1. Pb3MnLa5 (Pbcm): r²SCAN N(EF) with SOC 0.60 per eV per atom
2. Au2RhBa4 (C2/m): r²SCAN N(EF) with SOC 0.72 per eV per atom
3. ScFeCo2Sb2 (Pmn21): r²SCAN N(EF) with SOC 0.28 per eV per atom
4. Au3NbZr4 (P4/mmm): r²SCAN N(EF) with SOC 0.92 per eV per atom
5. Zn6PtPd (Fmmm): r²SCAN N(EF) with SOC 0.28 per eV per atom
6. PtIrNi6 (P4/mmm): r²SCAN N(EF) with SOC 1.31 per eV per atom, cohesion energy calculated with SO coupling 4.90 eV per atom
7. YMg2AgAu4 (R-3m): r²SCAN N(EF) with SOC 0.37 per eV per atom
8. Ga8Zn2Au (C2/m): r²SCAN N(EF) with SOC 0.28 per eV per atom